First-principles data

Crystal  Space group  Case  Functional  Calculated band gap [eV]
Sr<sub>2</sub>Pt<sub>2</sub>Al<sub>3</sub>(001) surface  C2/m  film 6.5 angstroms in thickness  PBEsol  0.0
MgCdSSe(010) surface  Pm  film 6.2 angstroms in thickness  mBEEF  2.8
Ba<sub>2</sub>Cd(110) surface  I4/mmm  film 11.9 angstroms in thickness  HSE06  0.0
ScCu<sub>4</sub>P<sub>2</sub>  -  slab model of the (11-20) surface, ca. 8 Å thick, in the ordered crystal's own setting  HSE12  0.0